First-principles data

| formula | space group | case | functional | remark | result |
|---|---|---|---|---|---|
| quartz (silica) | No. 154 | $\mathrm{V_{O}}$, lowest-energy structure taken separately for each charge | hybrid DFT (HSE06) | not checked against measurements | relaxation volume of the defect with charge 0 -11.5 Å^3; rate of change of formation energy with (001) in-plane biaxial tensile strain at charge 0 38 meV/%; minimum ∂E$_{form}$/∂ε over orientations, uniaxial tension along [100] with lateral relaxation, charge state 0 2 meV/%; dE_f/dε for uniaxial stress ∥ [100] (ε > 0 in tension, q = 0, max. over orientations) 51 meV/% |
| monoclinic hafnium oxide | - | vanadium substituting for Hf, overall spin moment 1 μB when the defect charge is 0, 2 μB when it is -1 | hybrid DFT (HSE06) | such barriers missed their lab check, and real ones can be far lower | Marcus barrier for electron capture in charge state 0 1.00 eV |
| Ni$_{5}$Al$_{3}$ | No. 65 | off-stoichiometric with 0.2 at% extra Ni, axes chosen so that a < b | RPBE + dilute-defect thermodynamics | the same calculation in r2SCAN missed its lab check on diffusion in compounds; a lower path may exist; a lower form of the defect may exist | apparent b-axis diffusion activation energy at 300 °C, Ni antisite–vacancy complex mechanism, formation plus migration 2.91 eV |
| H-passivated 4H-SiC(0001) | - | reaction AlCH3(g) + H* → AlH(CH3)* (insertion in a surface bond) at a surface Si atom, 0.98 nm² surface cell | transition-state theory on ωB97M-V//r2SCAN+rVV10 with a CCSD(T) cluster correction | not checked against measurements | log₁₀ of the rate of crossing the barrier from the gas, per free site, in s⁻¹, at p = 1 Torr and T = 1100 °C 0.6; log₁₀ of the rate of crossing the barrier from the gas, per free site, in s⁻¹, at p = 1 Torr and T = 1350 °C 1.0; log₁₀ of the rate of crossing the barrier from the gas, per free site, in s⁻¹, at p = 1 Torr and T = 1600 °C 1.3 |
| reaction Mo(CH2CHCH2)Cp(CO)2* + H* → MoCp(CO)2* + CH3CHCH2* on Mo(321) | - | - | harmonic transition-state theory on r2SCAN+rVV10//rev-vdW-DF2 | the same calculation in rev-vdW-DF2 missed its lab check on barriers; the saddle is only one stage's, and another may be higher; a lower path, on which other bonds change too, may exist; the barrier may be far too high, as the path may not begin at the reactant's lowest pose; DFT didn't follow the whole path | log₁₀(k$_{1}$/s⁻¹), forward step, per site with θ = 1 for each adsorbed reactant, T = 200 °C -11.0; log₁₀(k$_{1}$/s⁻¹), forward step, per site with θ = 1 for each adsorbed reactant, T = 300 °C -6.7; log₁₀(k$_{1}$/s⁻¹), forward step, per site with θ = 1 for each adsorbed reactant, T = 400 °C -3.6; 300 °C reverse rate constant per site at unit coverages, log10(k/s⁻¹) -9.2 |
| GaAs | F-43m | ordered alloy with P on 1 of 4 As sites, neutral Ga4As3P cell of symmetry P-43m, in shear on (111) along [11-2], other stresses relaxed | DFT (r2SCAN) | - | interatomic distance of the most elongated Ga-As neighbor pair at 17.5% applied shear strain 2.481 Å; interatomic distance of the most elongated Ga-As neighbor pair at 21% applied shear strain 2.491 Å; interatomic distance of the most elongated Ga-As neighbor pair at 24.5% applied shear strain 2.504 Å; interatomic distance of the most elongated Ga-As neighbor pair at 28% applied shear strain 2.516 Å; interatomic distance of the most elongated Ga-As neighbor pair at 31.5% applied shear strain 2.532 Å; interatomic distance of the most elongated Ga-As neighbor pair at 35% applied shear strain 2.549 Å |
| β-silicon nitride | No. 176 | $\mathrm{Ta_{Si}}$, overall spin moment 0 μB when the defect charge is -1, 1 μB when it is -2 | DD-r2SCAN | the spin is unsure | (-/2-) defect level above the top of the valence band 5.70 eV; (-/2-) defect level below the bottom of the conduction band 1.25 eV |
| otherwise clean Si(001)-(2×1) surface | - | band of the antisymmetric Si-H stretch of SiH2 bonded to two Si (one mode per cell) at the reacting site before the step SiH2* → Si* + H2(g) (bridging the two atoms of one dimer (Si and Si)), cell area 2.4 nm² | DFT-PBEsol | - | wave number (harmonic) 2151 cm^-1 |